DFT results

Task: estimate the r2SCAN result for ordered Ga0.4Al0.6As (space group Cm, no. 8) (-0.8% uniaxial strain along [100]) (remark: without LO-TO splitting).
Answer: ω_max(Γ) 374 cm⁻¹

Q: What does SevenNet-l3i5 (machine-learned potential) give for TiWRuC (space group P-6m2) (remark: without LO-TO splitting)?
A: The ω_max(Γ) is 564 cm⁻¹.

Q: What does r2SCAN give for Be2HgZnTe4 (space group Pmm2, no. 25) (remark: without LO-TO splitting)?
A: The ω_max(Γ) is 446 cm⁻¹.

Q: What does HSE06 give for LaCuS2 (space group P3m1, no. 156) (remark: without LO-TO splitting)?
A: The ω_max(Γ) is 311 cm⁻¹.

Task: estimate the PBEsol result for Hf2ZrRuN4 (space group P-6m2) (remark: without LO-TO splitting).
Answer: ω_max(Γ) 636 cm⁻¹

Q: What does PBEsol give for Mg2PbSiAs4 (space group I-4) (remark: without LO-TO splitting)?
A: The ω_max(Γ) is 374 cm⁻¹.

Task: estimate the MACE-MPA-0 (machine-learned potential) result for Ba3MoO6 (space group C2/m, no. 12) (remark: without LO-TO splitting).
Answer: ω_max(Γ) 715 cm⁻¹

Task: estimate the r2SCAN result for AlAsO4 (space group P21, no. 4) (on the lattice of AlPO4) (remark: without LO-TO splitting).
Answer: ω_max(Γ) 1119 cm⁻¹

Task: estimate the PBEsol result for PbSi2CGe2 (space group P3m1) (+3% biaxial strain in the (11-20) plane) (remark: without LO-TO splitting).
Answer: ω_max(Γ) 687 cm⁻¹

Task: estimate the PET-OMAD-S (machine-learned potential) result for Zr2RuIn (space group P4/mmm, no. 123) (at 8 GPa) (remark: without LO-TO splitting).
Answer: ω_max(Γ) 218 cm⁻¹

Q: What does PBEsol give for Ta6PdSb (space group Pm-3, no. 200) (remark: without LO-TO splitting)?
A: The ω_max(Γ) is 209 cm⁻¹.

Q: What does PET-MAD-S 1.6 (machine-learned potential) give for RbLi2SbBr6 (space group R-3) (-0.8% biaxial strain in the (0001) plane) (remark: without LO-TO splitting)?
A: The ω_max(Γ) is 257 cm⁻¹.

Task: estimate the PBEsol result for Rb2CdGeS4 (space group I-4) (remark: without LO-TO splitting).
Answer: ω_max(Γ) 375 cm⁻¹

Task: estimate the HSE06 result for RbScGeCl6 (space group P312, no. 149) (-0.75% biaxial strain in the (10-10) plane) (remark: without LO-TO splitting).
Answer: ω_max(Γ) 305 cm⁻¹

Task: estimate the PET-OMAD-S (machine-learned potential) result for Y2ScRh3Ni3In3 (space group Imm2, no. 44) (+0.5% biaxial strain in the (010) plane) (remark: without LO-TO splitting).
Answer: ω_max(Γ) 233 cm⁻¹

Q: What does r2SCAN give for Ni2AuSn2 (space group P3m1, no. 156) (at 3 GPa) (remark: without LO-TO splitting)?
A: The ω_max(Γ) is 248 cm⁻¹.

Task: estimate the PBEsol result for Mg2ZnTe3 (space group P63/mcm) (remark: without LO-TO splitting).
Answer: ω_max(Γ) 279 cm⁻¹

Q: What does MACE-MPA-0 (machine-learned potential) give for BaSrCu2Si2 (space group P-3m1) (remark: without LO-TO splitting)?
A: The ω_max(Γ) is 212 cm⁻¹.

Task: estimate the vdW-DF3-opt1 result for V2S (space group P4/nmm, no. 129) (remark: without LO-TO splitting).
Answer: ω_max(Γ) 387 cm⁻¹

Q: What does r2SCAN+D3(BJ) give for Hf2NbTe2 (space group I4/mmm, no. 139) (remark: without LO-TO splitting)?
A: The ω_max(Γ) is 234 cm⁻¹.

Task: estimate the r2SCAN result for ZrV3C4 (space group Pm-3m) (on the lattice of TaV3C4) (remark: without LO-TO splitting).
Answer: ω_max(Γ) 837 cm⁻¹

Q: What does PET-MAD-S 1.6 (machine-learned potential) give for BaAu2TiTe4 (space group I222, no. 23) (remark: doubtful: it relaxed to a cell whose proportions differ from the given one's by over 8%; without LO-TO splitting)?
A: The ω_max(Γ) is 274 cm⁻¹.

Q: What does PBEsol give for K2HSCl (space group P21/m, no. 11) (remark: without LO-TO splitting)?
A: The ω_max(Γ) is 2573 cm⁻¹.

Task: estimate the HSE06 result for Mn3FeAl4 (space group P4/mmm, no. 123) (remark: doubtful: it relaxed to a cell whose proportions differ from the given one's by over 8%; without LO-TO splitting).
Answer: ω_max(Γ) 324 cm⁻¹